alpha-cristobalite SiO2 (101) surface carrying 4.9 × 10¹⁴ single silanols/cm², band of the bend of OH bonded to Si (mixed with the Si-O stretch of OH bonded to Si; motion of the slab's own bonds; the 3rd highest in wavenumber of 3 such; one mode per cell) at the reacting site after the step Hf-O-H* + ZnEt2 → Hf-O-ZnEt* + C2H6 (earlier: HfCl4 binds at O-H and loses Cl as HCl, then H2O replaces the grafted group's Cl with OH, releasing HCl (three times)), 1.6 nm² per periodic cell; rev-vdW-DF2 (remark: not checked against measurements; the product may have lower forms); IR intensity per cell with the field normal to the surface 58 km/mol
Si(001)-(2×1) surface terminated with hydrogen except at the reaction site, band of the antisymmetric deformation of GeH3 bonded to Si (mixed with the antisymmetric deformation of GeH3 bonded to Ge; 2 modes per cell) at the reacting site after the step Ge2H6(g) → GeH3* + GeH3* (at the two atoms of one dimer (bare Si and bare Ge)), 2.4 nm² per periodic cell; DFT (PBEsol) (remark: not checked against measurements; the product may have lower forms; rough, from few k-points); total in-plane IR intensity per cell (both components added) 49 km/mol